First-principles data

compound; system; theory; remark; result
near-interface Ge vacancy in HfO₂/Ge(001); 0.5 Å into the Ge from interface 1, the upper (001) face of Ge against HfO2, at a site bonded to 2 Ge + 2 O; HSE; "one site in one model; includes a wider rearrangement of the stack; this method missed its lab check; includes rebonding"; "energy level above the valence band of germanium for a vertical change of charge state from -1 to 0 0.68 eV; total mass-weighted displacement, 0/-1 13.6 amu^½ Å"
near-interface Ge vacancy in Al₂O₃/Ge(001); in Ge, 3.3 Å from interface 1 (upper Ge(001) face in contact with Al₂O₃), site coordinated by 4 Ge; HSE; "one site in one model; the defect moves or rebonds away from this site; its rebonding leaves an atom further out short of a bond; not converged with the cell's size; a charge may be bound only by the small cell; this method missed its lab check; includes rebonding"; "energy level above the valence band of germanium for a vertical change of charge state from -1 to -2 0.70 eV; lattice relaxation energy following the vertical -1 → -2 transition 0.22 eV; energy level above the valence band of germanium for a vertical change of charge state from -2 to -1 -0.17 eV; lattice relaxation energy following the vertical -2 → -1 transition 0.65 eV; total mass-weighted displacement, -1/-2 23.3 amu^½ Å"